DFT results

Formula & Space group & Method & Result \\
\hline
scandium platinum arsenide (ScPtAs) & P6̄2m & r2SCAN meta-GGA & states at Fermi level with spin-orbit coupling 0.10 per eV per atom \\
ScHfNiRh & F-43m & r2SCAN meta-GGA & states at Fermi level with spin-orbit coupling 0.72 per eV per atom; cohesive energy with spin-orbit coupling 5.66 eV/atom \\